- 2H-MoTe2 (P63/mmc): G0W0 from r2SCAN (with r2SCAN's spin-orbit coupling added) computed direct QP gap (G₀W₀+SOC) 1.20 eV, computed difference between the direct and fundamental band gaps (G0W0+SOC) 0.13 eV
- Ca₁₅Ge₈SiO₃₂ (P1): G0W0 from r2SCAN (with r2SCAN's spin-orbit coupling added) computed direct QP gap (G₀W₀+SOC) 5.19 eV, computed difference between the direct and fundamental band gaps (G0W0+SOC) 0.32 eV
- ordered Sr₀.₂Ca₀.₈O (I4/m): G0W0 from r2SCAN (with r2SCAN's spin-orbit coupling added) computed direct QP gap (G₀W₀+SOC) 6.34 eV, computed difference between the direct and fundamental band gaps (G0W0+SOC) 0.09 eV
- Ag2HgSiSeS3 (Cm): G0W0 from r2SCAN (with r2SCAN's spin-orbit coupling added) computed direct QP gap (G₀W₀+SOC) 1.58 eV, computed difference between the direct and fundamental band gaps (G0W0+SOC) 0.17 eV
- Cs₂CaO₂ (Ibam): G0W0 from r2SCAN (with r2SCAN's spin-orbit coupling added) computed direct QP gap (G₀W₀+SOC) 4.29 eV, computed difference between the direct and fundamental band gaps (G0W0+SOC) 0.00 eV
- Zn₂SiO₄-I: G0W0 from r2SCAN (with r2SCAN's spin-orbit coupling added) computed direct QP gap (G₀W₀+SOC) 5.99 eV, computed difference between the direct and fundamental band gaps (G0W0+SOC) 0.00 eV
- AgPbAuO₂ (C2/c): G0W0 from r2SCAN (with r2SCAN's spin-orbit coupling added) computed direct QP gap (G₀W₀+SOC) 1.86 eV, computed difference between the direct and fundamental band gaps (G0W0+SOC) 0.31 eV
- WTeSe (P63mc): G0W0 from r2SCAN (with r2SCAN's spin-orbit coupling added) computed direct QP gap (G₀W₀+SOC) 1.41 eV, computed difference between the direct and fundamental band gaps (G0W0+SOC) 0.32 eV
- Cd₂RuCl₆ (R-3): G0W0 from r2SCAN (with r2SCAN's spin-orbit coupling added) computed direct QP gap (G₀W₀+SOC) 3.27 eV, computed difference between the direct and fundamental band gaps (G0W0+SOC) 0.13 eV
- Ge₃TeSe₂ (P3m1): G0W0 from r2SCAN (with r2SCAN's spin-orbit coupling added) computed direct QP gap (G₀W₀+SOC) 0.83 eV, computed difference between the direct and fundamental band gaps (G0W0+SOC) 0.20 eV
- BiIn₂O₃F₃ (P2/c): G0W0 from r2SCAN (with r2SCAN's spin-orbit coupling added) computed direct QP gap (G₀W₀+SOC) 4.09 eV, computed difference between the direct and fundamental band gaps (G0W0+SOC) 0.00 eV
- Pb2YNbO6 (C2/c): G0W0 from r2SCAN (with r2SCAN's spin-orbit coupling added) computed direct QP gap (G₀W₀+SOC) 3.67 eV, computed difference between the direct and fundamental band gaps (G0W0+SOC) 0.02 eV